- monoclinic IrCoKSe3 (No. 11): HSE06 calculated energy band gap 1.90 eV
- tetragonal PdRhSc2 (No. 123): r2SCAN hyperbolic bandwidth 0.00 eV, mean ε2 over 800–2500 nm (interband only, no Drude term) 26
- orthorhombic Pt3Ni2Fe (No. 65): r2SCAN iron 3d occupation number per atom 6.4, centroid of the occupied Fe 3d PDOS (EF = 0) -3.88 eV, nickel 3d occupation number per atom 8.7, centroid of the occupied Ni 3d PDOS (EF = 0) -1.98 eV, platinum 5d occupation number per atom 9.0, centroid of the occupied Pt 5d PDOS (EF = 0) -3.77 eV
- orthorhombic CuBaAsS3 (No. 55): r²SCAN shifted to the HSE06 gap refractive index along the a axis at 589 nm 2.57, index of refraction along b at a wavelength of 589 nm 2.63, index of refraction along c at a wavelength of 589 nm 2.64
- tetragonal GaHf4Ge (No. 97): r2SCAN average Hf Bader charge 0.79 e, average Ga Bader charge -1.45 e, average Ge Bader charge -1.72 e
- rhombohedral SnBiAg2Se4 (No. 160): r2SCAN interband ε2 at 3 eV 22, interband ε2 at 5 eV 4.2
- tetragonal TiFe2Ge (No. 123): r2SCAN iron 3d occupation number per atom 6.7, centroid of the occupied Fe 3d PDOS (EF = 0) -2.53 eV, titanium 3d occupation number per atom 3.0, centroid of the occupied Ti 3d PDOS (EF = 0) -2.03 eV, germanium 4s occupation number per atom 1.5, centroid of the occupied Ge 4s PDOS (EF = 0) -9.33 eV
- monoclinic CsH5P2O6 (No. 15): r²SCAN + SOC r²SCAN energy gap with spin-orbit interaction 7.14 eV
- LaAl3Si2 (P6/mmm): r2SCAN reflectivity for light of wavelength 450 nm 66 %, reflectivity for light of wavelength 550 nm 61 %, reflectivity for light of wavelength 633 nm 66 %, reflectivity for light of wavelength 650 nm 66 %
- rhombohedral HoTlS2 (No. 166): r²SCAN+rVV10 electron density-of-states effective mass 2.3 m₀, 300 K effective density of conduction-band states NC 8.6e+19 cm⁻³, energy of the next conduction band above the lowest one 0.18 eV, effective mass of a hole (m*h) 0.36 m₀, hole DOS effective mass 0.41 m₀, effective density of states at the valence band edge at 300 K 6.5e+18 cm⁻³
- Na3Sr2PaS6 (C2/m): r²SCAN+rVV10 shifted to the HSE06 gap 589 nm index of refraction with vibration direction nearly normal to (001) 2.18, index of refraction along b at a wavelength of 589 nm 2.24, index of refraction at 3° to the a-axis for a wavelength of 589 nm 2.24
- monoclinic BiOF (No. 14): r²SCAN shifted to the HSE06 gap + SOC n∞ 2.10, optical dielectric constant 4.40, index of refraction at 589 nm 2.18, long-wavelength refractive-index anisotropy 0.063, 589 nm birefringence 0.089, Abbe number (νd) 18; vs experiment: BiOF (zavaritskite, P4/nmm): refractive index = 2.213 (at 589 nm)